Simulation summary

Crystal  Symmetry  Case  Method  Remark  Result
zinc-blende InP  -  vacancy on the P sublattice, μ_tot(q = +1) = 0 μB, μ_tot(q = 0) = 1 μB  HISS  one charge is never the lowest (negative U); such values missed their lab check  relaxation energy (charge +1, from the geometry of charge 0) 0.39 eV; Huang Rhys factor (charge +1, from the geometry of charge 0) 40; effective phonon energy (charge +1, along the +1/0 configuration coordinate) 9 meV; relaxation energy (charge 0, from the geometry of charge +1) 0.47 eV; Huang Rhys factor (charge 0, from the geometry of charge +1) 44; effective phonon energy (charge 0, along the +1/0 configuration coordinate) 10 meV
an adlayer of SiH3 on Mo/Si-terminated tetragonal MoSi2(110)  -  1.25 nm² cell  rev-vdW-DF2  -  work function (6.4 per nm²) 4.66 eV; mean Bader charge per adsorbate (6.4 per nm²) -0.17 e; work function (7.2 per nm²) 5.13 eV; mean Bader charge per adsorbate (7.2 per nm²) -0.21 e; work function (8.0 per nm²) 4.82 eV; mean Bader charge per adsorbate (8.0 per nm²) -0.15 e
a-SiO2 slab with 4.1 surface OH per nm²  -  reaction O-H* + Ru(chd)(CO)3 → O-Ru(CO)3(chd·H)* (Ru(chd)(CO)3 = tricarbonyl(1,3-cyclohexadiene)ruthenium) at a full inhibitor layer of acetic acid (bound by AcOH + OH* → C2H3O2* + H2O; 3.4 per nm²), supercell area of 1.45 nm²  optB88-vdW//r²SCAN+rVV10  not checked against measurements; one patch of a glass that a learned potential made; the slab has a lower form  transition-state energy (relative to the separated reactants) 2.15 eV; activation barrier (from the adsorbed state) 3.09 eV; shift of the transition-state energy by the inhibitor (inhibited less uninhibited surface, each at its best site) 2.50 eV; reaction energy (from the separated reactants to the adsorbed products) 1.01 eV
Cu2O(100) with 5.6 bridging OH per nm² (a model of copper's native oxide)  -  bis(tert-butylimido)bis(dimethylamido)molybdenum adsorbed, 1.43 nm² cell  transition-state theory on HSE06-D3(BJ)//r²SCAN+rVV10  not checked against measurements  Arrhenius activation energy of molecular desorption (250 °C) 1.36 eV; log10 of the rate constant of molecular desorption in s⁻¹ (150 °C) 4.6; log10 of the rate constant of molecular desorption in s⁻¹ (250 °C) 7.8; log10 of the rate constant of molecular desorption in s⁻¹ (350 °C) 9.9; log10 of the rate constant of molecular desorption in s⁻¹ (450 °C) 11.4
thermal ALD of TiSi2 on Si-terminated C49-TiSi2(021) (axes a < c < b) from TiI4, then SiH4, then H2  -  doses: 10 Pa for 2 s then 100 Pa for 10 s then 100 Pa for 10 s, with 5 s purges  a mean-field microkinetic model on rev-vdW-DF2 (worse than guessing on published processes)  this model missed its lab check; some by-products' volatility is assumed; no growth of TiSi2; that may be false, as this functional puts deposition too far uphill  net Si growth per cycle (100 °C) 0.00 atoms/nm²; net Ti growth per cycle (100 °C) 0.00 atoms/nm²; net Si growth per cycle (200 °C) 0.12 atoms/nm²; net Ti growth per cycle (200 °C) 0.058 atoms/nm²
gas-phase dissociative ionization e⁻ + Mo(cod) → Mo⁺ + cod + 2 e⁻  -  cod: 1,5-cyclooctadiene  B2GP-PLYP-D3(BJ)//ωB97X-D3(BJ)  not checked against measurements  thermochemical threshold energy at 0 K 9.00 eV
two-atom system of uncharged La and Tl in free space  -  lowest-energy state found, zero impact parameter, as a function of c.m. collision energy  scalar-relativistic PBE0  not checked against measurements; lacks spin-orbit coupling, which matters here  distance of closest approach (at 1 eV) 2.346 Å; distance of closest approach (at 3 eV) 2.183 Å; distance of closest approach (at 10 eV) 1.922 Å; distance of closest approach (at 30 eV) 1.637 Å; distance of closest approach (at 100 eV) 1.312 Å
corundum (Al2O3)  -  substitutional C on the Al site, most stable configuration of each charge state  DFT-HSE06  the supercell may bias an open shell's anisotropy; not checked against measurements  slope of the formation energy with tensile biaxial strain in the (001) plane (charge 0) 151 meV/%; slope of the formation energy with tensile strain under uniaxial stress along [100] (charge 0) 53 meV/%
P42/nmc tetragonal Hf0.5Zr0.5O2, Mg on 6.25% of cation sites, compensating O vacancies on 3.12% of O sites  -  in-plane cell vectors of the polar phase's (111) plane scaled by +2% biaxial strain, own orientation of lowest energy, one special quasi-random Hf15Zr15Mg2O62 cell  DFT (LDA)  not checked against measurements; the tetragonal cell is distorted, and is tetragonal only on average  calculated band gap (counting any defect levels) 3.93 eV
Ca2Rh5B4  Fmmm, No. 69  structure optimized with r2SCAN, axes chosen so that c > b > a  LAK  -  mean Fermi velocity 4.59 ×10⁵ m/s
amorphous In-Zn oxide (In:Zn = 1:2)  -  Zn atom (bonded to 4 O; 4.00 Å from the defect) at interstitial H (charge -1; as H on metal; nearest metals In at 1.9 Å, In at 1.9 Å, In at 3.1 Å, Zn at 3.1 Å and Zn at 3.2 Å)  LAK on r²SCAN geometries  such values missed their lab check; a learned potential made the glass; usually not the lowest form at this charge  quadrupole coupling C_Q of ⁶⁷Zn -15.5 MHz
fluorine-modified silicon (100) (starting surface: clean, p(2×2) asymmetric dimers, amount added: 6.8 atoms/nm²)  -  recoil ejection of SiF from the surface, SiF recoiling as a unit along the outward normal, bound to the surface by 3 Si–Si bonds, its Si initially 1.51 Å below the uppermost atom, 1.18 nm² supercell at 0 K  RPBE on r²SCAN geometries  the same calculation in r2SCAN missed its lab check on differences between elements' cohesive energies  frozen-atom removal energy (to take neutral SiF far away with every atom frozen) 5.46 eV
single As-for-Si substitution 1.6 Å under the mixed Ni–Si termination of NiSi(010)  -  indices refer to a cell with b < a < c  rev-vdW-DF2  this method missed its lab check on pure metals; metastable, as a structure with a displaced host atom lies lower  substitution energy (As taken from gaseous AsH3 minus 3/2 H2, Si returned to solid Si) -0.14 eV; segregation energy (from the like site 5.0 Å deep, negative if this site is favored) -0.02 eV
Ca-doped rock-salt MgO (1 Ca replacing Mg in 16 formula units)  -  no external stress  r²SCAN+rVV10  not checked against measurements  energy relative to 0.937 rock-salt MgO + 0.063 rock-salt CaO 64.2 meV per formula unit
N–Si bond scission of SiN* to N* + Si* over Mo(321)  -  -  r²SCAN+rVV10//rev-vdW-DF2  the same calculation in rev-vdW-DF2 missed its lab check; the barrier may be too low, as DFT didn't follow the whole path  activation barrier from the adsorbed reactant 0.44 eV
gas-phase dissociative ionization e⁻ + SiMe2(NEtMe) → SiMe2⁺ + NEtMe + 2 e⁻  -  -  ωB97M-V//ωB97X-D3(BJ)  not checked against measurements  thermochemical threshold energy at 0 K 10.48 eV
amorphous HfO2 surface with OH at an areal density of 6.7 nm⁻²  -  Cl atom (bonded to Hf of the surface; accepting an H bond from O) of reacted SOCl2 (split into ClO2S (with O from the slab, on Hf) and Cl (on Hf)), adsorbate coverage of 0.84 per nm²  r²SCAN on r²SCAN+rVV10 geometries  one small patch, and a learned potential made the glass; other products may be lower  Bader charge of Cl (ground state) -0.71 e; Bader charge of Cl (with the core hole, counting its charge) 0.01 e; adsorbate's gain of Bader electrons with the core hole (which overstates the charge transfer) 0.21
a single Cu adatom at an A step (with a square microfacet), with Sn in every second site of its edge, of Cu(111)  -  -  r²SCAN+rVV10  this method missed its lab check on metal adatoms; the adatom is metastable, as it's lower once it enters or rearranges the surface; the added element's arrangement is assumed  adsorption energy at the step's foot, from the free atom (negative if bound) -3.792 eV
the aqueous oxidation of the Ge-H bond of GeH3-H by HO2⁻  -  3 further explicit waters, etchant at 1 mol/L, one-step oxidation  ωB97M-V/SMD//B3LYP-D4  this method missed its lab check; probably too high, as this functional overestimates saddles with a long O-O bond; ωB97M-V's barriers for Ge and SiGe are far above those from measured etch rates  Gibbs energy barrier at 25 °C (largest rise from the reactants or any minimum reached first) 139.6 kJ/mol; log10 of the Eyring rate per bond in s⁻¹ (25 °C, 1 mol/L of etchant) -11.7; log10 of the second-order Eyring rate constant per bond in L mol⁻¹ s⁻¹ (25 °C, dilute limit) -11.7
InTaS2  P-6m2, No. 187  relaxed using the r2SCAN functional  r²SCAN + spin-orbit coupling + Boltzmann transport with a constant mean free path  the same calculation in r2SCAN missed its lab check; so anisotropic that a polycrystal's value can lie far from the mean  apparent carrier density from the size of the mean Hall coefficient at 295 K 1.59 ×10²² cm⁻³; Hall mobility at 295 K per nm of mean free path 1.82 cm²/(V s)
Si32P4O74 model of phosphosilicate glass with one phosphorus atom per eight silicon atoms  -  reaction Si-O + NH3 → Si-NH2 + H-O of one molecule with one Si-O bond, at one 1.65 Å bond picked for a low transition state, with the attacked Si bonded to 4 O, and the leaving O to 1 P and 1 Si at an angle of 153° to the bond, in the product  r²SCAN+rVV10  the glass is a bond-switching model  distance from the attacked Si to the leaving O 3.77 Å; distance from the attacked Si to the molecule's N 1.67 Å; distance from the molecule's N to the transferred H 3.45 Å; distance from the leaving O to the transferred H 0.99 Å
gas-phase reaction MoCp(allyl)(CO)2 + H2 → MoCpH(CO)2 + propene  -  -  ωB97M(2)//PBE0-D3(BJ)  not checked against measurements; oxidative addition wasn't searched  activation enthalpy at 298 K (one step, from separated reactants) 222.9 kJ/mol
Li single atom + V_S(top) in free-standing 1T-PtS2 monolayer  -  -  rev-vdW-DF2 on r²SCAN+rVV10 geometries  not checked against measurements  barrier to pass through the sheet from where it lands (from above) 1.89 eV; barrier to pass through the sheet from where it lands (from below) 1.96 eV
GeSi3  P-4m2  Au on Si's site, an ordered alloy, on the 2g site with 2 Si + 2 Ge neighbours at a mean 2.38 Å  r²SCAN with HSE06 band edges  such peaks were too low in GaN; this method missed its lab check on levels  emission peak if radiative (electron capture at charge +1) 0.57 eV
amorphous SiOCN with 11% H (modelled as Si40O40N18C10H14)  -  reaction Si-N + H2 → Si-H + H-N of one molecule with one Si-N bond, at one 1.73 Å bond picked for a low transition state, with the attacked Si bonded to 2 O, 1 N and 1 C, and the leaving N to 3 Si at angles of 107° and 135° to the bond  transition-state theory on r²SCAN+rVV10  not checked against measurements; the glass is a bond-switching model; the highest of 2 saddles; the attacked bond doesn't fully break; no tunnelling or back reaction  log10 of the prefactor in s⁻¹ (including the zero-point term, 25 °C) 8.1; log10 of the rate constant in s⁻¹ (once the molecule is beside the bond, 400 °C) -7.2; log10 of the rate per bond in s⁻¹ (in equilibrium with the gas at 1 bar, 400 °C) -9.9; log10 of the prefactor in s⁻¹ (including the zero-point term, 400 °C) 8.8; log10 of the rate constant in s⁻¹ (once the molecule is beside the bond, 900 °C) -0.3; log10 of the rate per bond in s⁻¹ (in equilibrium with the gas at 1 bar, 900 °C) -3.0
amorphous InGaZnO4  -  Ga atom (bonded to 4 O; 2.85 Å from the defect) at interstitial H (charge +1; as a hydroxyl; nearest metals Ga at 2.3 Å, In at 2.7 Å, In at 2.8 Å, Ga at 2.8 Å and In at 3.0 Å)  LAK on r²SCAN geometries  such values missed their lab check; a learned potential made the glass  quadrupole coupling C_Q of ⁷¹Ga -19.6 MHz
N on O's site in amorphous In-Ga-Zn oxide (In:Ga:Zn = 1:3:2)  -  mean over sites  DFT-r2SCAN  a learned potential made the glass; not checked against measurements, and a related check on crystals missed; a single hole may be bound too weakly  transition level below conduction band (+1/0) 1.07 eV; transition level below conduction band (0/-1) 0.80 eV; transition level above valence band (+1/0) 0.59 eV; transition level above valence band (0/-1) 0.86 eV
wurtzite CdS  -  substitutional C on the S site  r²SCAN+rVV10  -  Bader charge of the C atom (defect charge +3) -0.95 e; Bader charge of the C atom (defect charge 0) -0.91 e; Bader charge of the C atom (defect charge -1) -1.08 e; Bader charge of the C atom (defect charge -2) -1.22 e
TaN  P-6m2  WC-type structure, in tension along [10-10], other stresses relaxed  DFT-r2SCAN  -  transverse strain (perpendicular to the load and to [-12-10], at 1% tensile strain) -0.1 %; transverse strain (perpendicular to the load and to [-12-10], at 2.5% tensile strain) -0.3 %; transverse strain (perpendicular to the load and to [-12-10], at 5% tensile strain) -0.6 %; transverse strain (perpendicular to the load and to [-12-10], at 7.5% tensile strain) -0.9 %; transverse strain (perpendicular to the load and to [-12-10], at 10% tensile strain) -1.1 %; transverse strain (perpendicular to the load and to [-12-10], at 12.5% tensile strain) -1.3 %
single N-for-O substitution in an amorphous oxide with cation composition In:Ga:Zn = 5:1:3  -  first shell of the O site before the defect is introduced: Zn at 2.06 Å, In at 2.09, 2.12 and 2.46 Å  HSE06 (relaxed in HSE06)  a learned potential made the glass; not checked against measurements, and a related check on crystals missed; one site in one model  effective correlation energy U 0.33 eV
bare AlN(10-10)  -  band of the symmetric Si-C stretch of CH3 bonded to Si (mixed with the skeletal bend at Al bonded to four N; one mode per cell) at the reacting site after the step SiMe3(NMe2) → SiMe3* + NMe2*, 0.9 nm² cell  rev-vdW-DF2  the product may have lower forms  mean length of the stretching bonds 1.879 Å
Sn/Ta(110) (single adatom)  -  unreacted with the surface  r²SCAN+rVV10  this method missed its lab check  binding energy against the free atom (positive if bound) 4.33 eV